Simulation summary

## Sc4GeTe3 in Pm-3m
r²SCAN results
Poisson's ratio (Hill average): 0.251
longitudinal speed of sound in a polycrystal: 4.895 km/s
transverse speed of sound in a polycrystal: 2.823 km/s
elastic Debye temperature: 321.7 K

## Y6Sc2O in Fm-3m
r²SCAN results
Poisson's ratio (Hill average): 0.373

## double perovskite Ba2MgWO6 in Fm-3m
PBEsol results
Poisson's ratio (Hill average): 0.249
longitudinal speed of sound in a polycrystal: 5.789 km/s
transverse speed of sound in a polycrystal: 3.345 km/s
elastic Debye temperature: 468.4 K

## Pd7Cu in Fm-3m
PBEsol results
Poisson's ratio (Hill average): 0.367
longitudinal speed of sound in a polycrystal: 4.833 km/s
transverse speed of sound in a polycrystal: 2.214 km/s
elastic Debye temperature: 306.8 K

## KHgBr3 in Pm-3m
PBEsol results
Poisson's ratio (Hill average): 0.370
longitudinal speed of sound in a polycrystal: 2.888 km/s
transverse speed of sound in a polycrystal: 1.312 km/s
elastic Debye temperature: 136.9 K

## NaBa2O6Br in Fm-3m
LDA results
Poisson's ratio (Hill average): 0.241
longitudinal speed of sound in a polycrystal: 5.657 km/s
transverse speed of sound in a polycrystal: 3.303 km/s
elastic Debye temperature: 462.1 K

## Ne in Fm-3m
r²SCAN+D3(BJ) results
Poisson's ratio (Hill average): 0.271

## Zn4C in Pm-3m
vdW-DF-cx results
Poisson's ratio (Hill average): 0.381

## Zr6AuSn in Pm-3
r²SCAN results
Poisson's ratio (Hill average): 0.263
longitudinal speed of sound in a polycrystal: 4.910 km/s
transverse speed of sound in a polycrystal: 2.785 km/s
elastic Debye temperature: 331.4 K

## Ag3PSe4 in P-43m
PBEsol results
Poisson's ratio (Hill average): 0.408
longitudinal speed of sound in a polycrystal: 3.562 km/s
transverse speed of sound in a polycrystal: 1.401 km/s
elastic Debye temperature: 163.1 K

## MgScIr4 in F-43m
LDA results
Poisson's ratio (Hill average): 0.331
longitudinal speed of sound in a polycrystal: 5.072 km/s
transverse speed of sound in a polycrystal: 2.550 km/s
elastic Debye temperature: 338.6 K

## Ba6TiO8 in Fm-3m
PBEsol results
Poisson's ratio (Hill average): 0.281
longitudinal speed of sound in a polycrystal: 5.017 km/s
transverse speed of sound in a polycrystal: 2.767 km/s
elastic Debye temperature: 340.6 K

## In2Ga2PAs3 in F-43m
r²SCAN results
Poisson's ratio (Hill average): 0.262
Vickers hardness (empirical estimate): 5.675 GPa
longitudinal speed of sound in a polycrystal: 4.733 km/s
transverse speed of sound in a polycrystal: 2.688 km/s
elastic Debye temperature: 304.5 K

## Ba4Pd in Pm-3m
HSE06 results
Poisson's ratio (Hill average): 0.259
longitudinal speed of sound in a polycrystal: 2.484 km/s
transverse speed of sound in a polycrystal: 1.417 km/s
elastic Debye temperature: 123.7 K

## Ti5Ir3 in Im-3m
r²SCAN results
Poisson's ratio (Hill average): 0.371
longitudinal speed of sound in a polycrystal: 5.057 km/s
transverse speed of sound in a polycrystal: 2.293 km/s
elastic Debye temperature: 312.2 K

## YPt4Ag in F-43m
PBEsol results
Poisson's ratio (Hill average): 0.316
longitudinal speed of sound in a polycrystal: 4.403 km/s
transverse speed of sound in a polycrystal: 2.282 km/s
elastic Debye temperature: 293.6 K

## LiNbRuSi in F-43m
LDA results
Poisson's ratio (Hill average): 0.291
longitudinal speed of sound in a polycrystal: 6.773 km/s
transverse speed of sound in a polycrystal: 3.676 km/s
elastic Debye temperature: 517.6 K

## AuCu7 in Fm-3m
r²SCAN results
Poisson's ratio (Hill average): 0.341
longitudinal speed of sound in a polycrystal: 4.687 km/s
transverse speed of sound in a polycrystal: 2.300 km/s
elastic Debye temperature: 332.6 K

## NbAu7 in Fm-3m
PBEsol results
Poisson's ratio (Hill average): 0.436
longitudinal speed of sound in a polycrystal: 3.432 km/s
transverse speed of sound in a polycrystal: 1.154 km/s
elastic Debye temperature: 151.6 K

## ScAl3N4 in P-43m
HSE06 results
Poisson's ratio (Hill average): 0.300
longitudinal speed of sound in a polycrystal: 9.674 km/s
transverse speed of sound in a polycrystal: 5.173 km/s
elastic Debye temperature: 765.1 K

## Ag9NTe3 in Pm-3m
PBEsol results
Poisson's ratio (Hill average): 0.440
longitudinal speed of sound in a polycrystal: 3.272 km/s
transverse speed of sound in a polycrystal: 1.072 km/s
elastic Debye temperature: 133.7 K

## Cr7Ge in Pm-3
PBEsol results
Poisson's ratio (Hill average): 0.305
longitudinal speed of sound in a polycrystal: 7.276 km/s
transverse speed of sound in a polycrystal: 3.857 km/s
elastic Debye temperature: 568.6 K

## α-Sn in Fd-3m
r²SCAN results
remark: doubtful
Poisson's ratio (Hill average): 0.227
observed: Sn (β (white), I41/amd): Poisson's ratio = 0.332

## Cr7Si in Pm-3
LDA results
Poisson's ratio (Hill average): 0.307
longitudinal speed of sound in a polycrystal: 7.816 km/s
transverse speed of sound in a polycrystal: 4.127 km/s
elastic Debye temperature: 618.5 K

## UCoSb in F-43m
PBEsol results
remark: doubtful
Poisson's ratio (Hill average): 0.325
longitudinal speed of sound in a polycrystal: 4.208 km/s

## BaCaCu4O6 in P21/m, lattice fixed to that of CaPbCu4O6
r²SCAN results
Poisson's ratio (Hill average): 0.398
longitudinal speed of sound in a polycrystal: 3.937 km/s
transverse speed of sound in a polycrystal: 1.619 km/s
elastic Debye temperature: 230.9 K

## Sr2TiMoO6 in Fm-3m
HSE06 results
Poisson's ratio (Hill average): 0.279
longitudinal speed of sound in a polycrystal: 7.670 km/s
transverse speed of sound in a polycrystal: 4.247 km/s
elastic Debye temperature: 614.0 K

## zincblende ZnPo
HSE06 results
Poisson's ratio (Hill average): 0.295
longitudinal speed of sound in a polycrystal: 3.053 km/s
transverse speed of sound in a polycrystal: 1.647 km/s
elastic Debye temperature: 172.3 K

## Ba4AsTe3 in Pm-3m
r²SCAN results
Poisson's ratio (Hill average): 0.280
longitudinal speed of sound in a polycrystal: 3.279 km/s
transverse speed of sound in a polycrystal: 1.812 km/s
elastic Debye temperature: 172.1 K

## Cd3PbSe4 in Pm-3m, lattice fixed to that of Cd3PbS4
LDA results
Poisson's ratio (Hill average): 0.348
longitudinal speed of sound in a polycrystal: 4.611 km/s
transverse speed of sound in a polycrystal: 2.228 km/s
elastic Debye temperature: 271.3 K

## Ag2Se in Pn-3m
SOGGA11 results
Poisson's ratio (Hill average): 0.357
longitudinal speed of sound in a polycrystal: 2.685 km/s
transverse speed of sound in a polycrystal: 1.266 km/s
elastic Debye temperature: 127.4 K
observed: Ag2Se (P212121): Debye temperature = 141 K (298 K)

## NbNi4Al in F-43m
HSE06 results
Poisson's ratio (Hill average): 0.365
longitudinal speed of sound in a polycrystal: 6.022 km/s
transverse speed of sound in a polycrystal: 2.777 km/s
elastic Debye temperature: 405.3 K